Computed values

ordered CdTe0.5Se0.5 (Cm), +3% axial strain along [010] at fixed cross-section by HSE06@PBE => theoretical E_gap 1.07 eV
K5NaTe3 (potassium sodium telluride) (P-62m) by HSE06@PBE => theoretical E_gap 1.76 eV
Hf3TiVN5 (hafnium titanium vanadium nitride) (Imm2), under uniaxial strain of -1% in the [010] direction by PBEsol (remark: doubtful) => theoretical E_gap 0.00 eV
HfGeTi2O8 (P422) by HSE06 => theoretical E_gap 1.66 eV
Zr-Cd compound Zr2Cd (I4/mmm), using the Zr2Ag cell parameters by LDA => theoretical E_gap 0.00 eV
MoSSe, sheet by LDA => theoretical E_gap 1.70 eV
BaPd2Sb2 (barium palladium antimonide) (P4/mmm), under biaxial strain of +1% in the (001) plane by r²SCAN => theoretical E_gap 0.00 eV
Cs4P3Cl3 (Cm) by HSE06 => theoretical E_gap 1.29 eV